Simulation summary

[PBE+D3(BJ)] Pd3P2S8 (P-3m1, trigonal), uniaxial strain ∥ [1-100]: -3%: conduction-band effective mass = 1.05 m0
[LDA+U] CdSnO2 (P4mm), on the lattice of MgSnO2: mh* (harmonic average over directions) = 1.040 m0
[DFT-PBEsol] Rb2SnGeBr6 (P4/mmm), on the lattice of Rb2SnGeI6: mh* (harmonic average over directions) = 0.123 m0
[DFT-PBE] ordered PbHf0.5Zr0.5O3 (P4/mmm, tetragonal) (remark: doubtful): conduction-band effective mass = 0.28 m0
[PET-OMat-S (machine-learned potential)] Ti2NbGe6 (C222, orthorhombic): polycrystalline shear modulus in the Voigt-Reuss-Hill approximation = 77.62 GPa, Young's modulus (Voigt–Reuss–Hill average) = 192.0 GPa, Poisson's ratio νH in the Hill approximation = 0.237, aggregate compressional wave velocity VP = 5.641 km/s, speed of sound (shear waves, polycrystal) = 3.311 km/s, θD^el = 431.2 K
[DFT-PBE] W2Mo8Ru4Co (P42/mnm, tetragonal): magnetic moment per atom = 0.00 μ_B/atom
[DFT-PBEsol] MgZnO2 (R-3m), -2.25% uniaxial strain along [0001]: mean transverse normal strain = 0.563 %
[rSCAN] WS2, freestanding sheet, uniaxial Δa/a0 = +6% at fixed transverse dimensions, with a the shortest lattice vector: average DOS within approximately ±0.2 eV of the Fermi level = 0.334 states/eV per atom
[PBE+rVV10L] SnPbCl4 (P2/m, monoclinic): mh* (harmonic average over directions) = 1.206 m0
[HSEsol] ordered Ga0.5Al0.5N (Cm, monoclinic): calculated E_gap = 3.99 eV
[PBE+D3(BJ)] HfSe2 (Pa-3, cubic), 2 GPa: mean atomic volume = 22.8 Å^3/atom
[DFT-PBE] Nd4NiGa12 (Im-3m, cubic): mean atomic volume = 19.8 Å^3/atom